Calculated properties

## beta-Ga2O3 (space group C2/m), S on O's site next to a vacancy of O, on the O site with 3 Ga neighbours at a mean 1.91 Å and the O site with 3 Ga neighbours at a mean 1.91 Å, net spin 0 μB at charge +2 and 1 μB at charge +1, in a metastable form at charge +2
HSE06 + one-dimensional multiphonon theory results
remark: one charge is never the lowest (negative U); one vibration describes it poorly; from an extrapolated curve; near or past the s-wave limit, so it only shows fast capture; such values missed their lab check badly, and real capture can be far faster
direct multiphonon-emission cross section for conduction-band electron capture at 300 K, q = +2: 1.7e-13 cm²
direct multiphonon-emission cross section for conduction-band electron capture at 450 K, q = +2: 2.8e-13 cm²
direct multiphonon electron capture coefficient at 300 K for the defect in charge state +2: 3.7e-06 cm³/s
Ea of the electron capture cross section around 300 K, defect initially in charge state +2: 0.04 eV

## c-indium sesquioxide, bromine substituting for oxygen (Br_O), net spin 1 μB at charge +2 and 0 μB at charge +1
DD-r2SCAN + one-dimensional multiphonon theory with HSE06 coupling results
remark: other routes probably dominate; such values missed their lab check badly, and real capture can be far faster
direct multiphonon-emission cross section for conduction-band electron capture at 300 K, q = +2: 2.1e-18 cm²

## rutile titania, iron substituting for titanium (Fe_Ti), net spin 3 μB at charge +1 and 4 μB at charge 0
HSE06 + one-dimensional multiphonon theory results
remark: one charge is never the lowest (negative U); the spin is unsure; a lower electronic state was found; depends on the cell's size; the host also self-traps holes; other routes probably dominate; such values missed their lab check badly, and real capture can be far faster
direct MPE hole capture cross section at 300 K (initial charge 0): 8.4e-19 cm²
direct MPE hole capture cross section at 150 K (initial charge 0): 1.9e-19 cm²
direct MPE hole capture cross section at 450 K (initial charge 0): 1.7e-18 cm²
hole capture coefficient Cp at 300 K by direct multiphonon capture, initial charge state 0: 6e-12 cm³/s
activation energy of the hole capture cross section near 300 K for charge state 0: 0.05 eV

## monoclinic zirconium oxide (space group P21/c), gold substituting for zirconium (Au_Zr), net spin 0 μB at charge -1 and 1 μB at charge -2
HISS + one-dimensional multiphonon theory with HSE06 coupling results
remark: depends on where the coupling is taken; such values missed their lab check badly, and real capture can be far faster
direct multiphonon-emission cross section for conduction-band electron capture at 300 K, q = -1: 4.7e-19 cm²

## Ge (germanium), arsenic–carbon defect pair (As_Ge–C_Ge), net spin 0 μB at charge +1 and 1 μB at charge 0
r2SCAN + one-dimensional multiphonon theory with HSE06 coupling results
remark: a lower electronic state was found; the pair isn't bound at some charges; other routes probably dominate; such values missed their lab check badly, and real capture can be far faster
direct MPE hole capture cross section at 300 K (initial charge 0): 2.7e-20 cm²

## rhombohedral lanthanum aluminum oxide (space group R-3c), nitrogen substituting for oxygen (N_O), net spin 1 μB at charge +4 and 0 μB at charge +3
DD-r2SCAN + one-dimensional multiphonon theory with HSE06 coupling results
remark: it has rearranged away from the named sites; the repulsion is overstated; such values missed their lab check badly, and real capture can be far faster
direct MPE hole capture cross section at 300 K (initial charge +3): 3.6e-20 cm²

## monoclinic HfO2 (space group P21/c), Mg on Hf's site next to interstitial H, net spin 1 μB at charge 0 and 0 μB at charge -1
r2SCAN + one-dimensional multiphonon theory with HSE06 coupling results
remark: one charge is never the lowest (negative U); the host also self-traps holes; from an extrapolated curve; such values missed their lab check badly, and real capture can be far faster
direct MPE hole capture cross section at 300 K (initial charge -1): 1.3e-16 cm²

## HfSiO4 (space group I41/amd), Ge on Hf's site, net spin 0 μB at charge 0 and 1 μB at charge -1
r2SCAN + one-dimensional multiphonon theory with HSE06 coupling results
remark: one charge is never the lowest (negative U); other routes probably dominate; such values missed their lab check badly, and real capture can be far faster
direct MPE hole capture cross section at 300 K (initial charge -1): 3.9e-23 cm²

## zinc-blende Si0.5Ge0.5 (space group F-43m), phosphorus–vacancy defect pair (P_Si–V_Si), an ordered alloy, net spin 2 μB at charge -1 and 1 μB at charge -2
HISS + one-dimensional multiphonon theory with HSE06 coupling results
remark: the same atoms are lower as another defect; the spin is unsure; from an extrapolated curve; such values missed their lab check badly, and real capture can be far faster
direct multiphonon-emission cross section for conduction-band electron capture at 300 K, q = -1: 3.8e-16 cm²

## alpha-aluminium oxide (space group R-3c), interstitial tantalum atom (Ta_i), net spin 2 μB at charge +1 and 1 μB at charge 0
HSE06 + one-dimensional multiphonon theory results
remark: other routes probably dominate; such values missed their lab check badly, and real capture can be far faster
direct multiphonon-emission cross section for conduction-band electron capture at 300 K, q = +1: 4.2e-15 cm²
direct multiphonon-emission cross section for conduction-band electron capture at 150 K, q = +1: 8.5e-15 cm²
direct multiphonon-emission cross section for conduction-band electron capture at 450 K, q = +1: 2.6e-15 cm²
direct multiphonon electron capture coefficient at 300 K for the defect in charge state +1: 7.8e-08 cm³/s
Ea of the electron capture cross section around 300 K, defect initially in charge state +1: -0.03 eV

## wurtzite AlN (space group P63mc), Cr on Al's site, net spin 1 μB at charge +2 and 2 μB at charge +1
HISS + one-dimensional multiphonon theory with HSE06 coupling results
remark: depends on where the coupling is taken; such values missed their lab check badly, and real capture can be far faster
direct MPE hole capture cross section at 300 K (initial charge +1): 2.2e-23 cm²

## 4H-carborundum (space group P63mc), arsenic–scandium defect pair (As_Si–Sc_Si), on the hexagonal site of Si and the quasi-cubic site of Si, net spin 1 μB at charge +1 and 0 μB at charge 0
HSE06 + one-dimensional multiphonon theory results
remark: such values missed their lab check badly, and real capture can be far faster
direct MPE hole capture cross section at 300 K (initial charge 0): 1.2e-14 cm²
direct MPE hole capture cross section at 150 K (initial charge 0): 1.8e-14 cm²
direct MPE hole capture cross section at 450 K (initial charge 0): 8.9e-15 cm²
hole capture coefficient Cp at 300 K by direct multiphonon capture, initial charge state 0: 1.1e-07 cm³/s
activation energy of the hole capture cross section near 300 K for charge state 0: -0.02 eV

## ZnO (zinc(II) oxide), fluorine–vacancy defect pair (F_O–V_Zn), net spin 2 μB at charge +1 and 1 μB at charge 0
HISS + one-dimensional multiphonon theory with HSE06 coupling results
remark: such values missed their lab check badly, and real capture can be far faster
direct MPE hole capture cross section at 300 K (initial charge 0): 1.2e-14 cm²

## rutile GeO2 (space group P42/mnm), Ni on Ge's site, net spin 1 μB at charge -1 and 2 μB at charge -2
DD-r2SCAN + one-dimensional multiphonon theory with HSE06 coupling results
remark: a lower electronic state was found; from an extrapolated curve; other routes probably dominate; such values missed their lab check badly, and real capture can be far faster
direct MPE hole capture cross section at 300 K (initial charge -2): 9e-24 cm²

## GaN (gallium(III) nitride), arsenic–fluorine defect pair (As_N–F_N), net spin 0 μB at charge +2 and 1 μB at charge +1, in a metastable form at charge +2
r2SCAN + one-dimensional multiphonon theory with HSE06 coupling results
remark: one charge is never the lowest (negative U); such values missed their lab check badly, and real capture can be far faster
direct MPE hole capture cross section at 300 K (initial charge +1): 1.1e-18 cm²

## beta-trisilicon tetranitride, boron–carbon defect pair (B_Si–C_Si), net spin 1 μB at charge 0 and 0 μB at charge -1, in a metastable form at charge 0
HISS + one-dimensional multiphonon theory with HSE06 coupling results
remark: the pair isn't bound at some charges; from an extrapolated curve; near or past the s-wave limit, so it only shows fast capture; such values missed their lab check badly, and real capture can be far faster
direct MPE hole capture cross section at 300 K (initial charge -1): 1.7e-13 cm²